Calculated properties

Be2SnSiP4 [I-4, #82] / MACE-MPA-0 (machine-learned potential) / ΔEf -0.3 eV atom⁻¹
Zn2Cd3S3Te2 [R3m, #160] / PET-OMat-S (machine-learned potential) / ΔEf -0.5 eV atom⁻¹